Crystal & Symmetry & Functional & Result \\
\hline
intermetallic Ni2Ga3 & P-3m1 & r2SCAN & dNN(Ni–Ga) 2.42 Å \\
intermetallic ScZrPt2 & Amm2 & r2SCAN & dNN(Sc–Pt) 2.72 Å; dNN(Zr–Pt) 2.72 Å \\
intermetallic Hf2CuGa2 & C2/m & r2SCAN & dNN(Cu–Ga) 2.35 Å; dNN(Hf–Ga) 2.73 Å \\
PtAgSb6 & C2/m & r2SCAN+rVV10 & dNN(Pt–Sb) 2.68 Å; dNN(Ag–Sb) 2.79 Å \\
intermetallic Ba3ZnGa & Cmcm & r2SCAN+rVV10 & dNN(Ba–Ga) 3.41 Å; dNN(Ba–Zn) 3.42 Å \\
magnesium neptunium oxide Mg3NpO6 & R-3 & r2SCAN+U & dNN(Mg–O) 2.02 Å; dNN(Np–O) 2.05 Å \\
C40 chromium disilicide & P6222 & r2SCAN & dNN(Cr–Si) 2.45 Å; shortest Si–Si distance 2.45 Å \\
CaLa2PdIn3Ge2 & Amm2 & r2SCAN & dNN(Pd–In) 2.86 Å; dNN(In–Ge) 2.91 Å; dNN(Ca–Pd) 3.06 Å; dNN(La–Pd) 3.11 Å \\
CsTi3Si2O(PO4)6 & C2/c & r2SCAN+U & dNN(P–O) 1.49 Å; dNN(Si–O) 1.59 Å; dNN(Ti–O) 1.92 Å; dNN(Cs–O) 3.33 Å \\
Br2 Cl2 K2 Pd1 & Pmm2 & r2SCAN+rVV10 & dNN(Pd–Cl) 2.34 Å; dNN(Pd–Br) 2.44 Å; dNN(K–Cl) 3.19 Å \\
N1 Sc2 Se1 & R-3m & r2SCAN & dNN(Sc–N) 2.30 Å; dNN(Sc–Se) 2.71 Å \\
intermetallic V6CrAl & Amm2 & r2SCAN & shortest V–V distance 2.49 Å; dNN(V–Cr) 2.54 Å; dNN(V–Al) 2.60 Å \\